When CdMnSSe (space group R3m, rhombohedral) is calculated with SevenNet-l3i5 (machine-learned potential) (remark: not the ground state), the elastic constant C44 is 25.91 GPa, the Poisson's ratio (Hill average) is 0.317, the longitudinal speed of sound in a polycrystal is 4.296 km/s, the transverse speed of sound in a polycrystal is 2.223 km/s and the elastic Debye temperature is 269.5 K.